Simulation summary

Y2ScGa6 in P6/mmm, hexagonal; DFT (LDA); calculated bandgap energy: 0.00 eV
SrScAgS3 in Cmcm, orthorhombic; r²SCANh; calculated bandgap energy: 2.26 eV
CuAsTe in P-3m1, trigonal; DFT (LDA); calculated bandgap energy: 0.00 eV
ordered Mg0.5Zn0.5S0.5Se0.25Te0.25 in Pm, monoclinic; LDA (VWN); calculated bandgap energy: 1.44 eV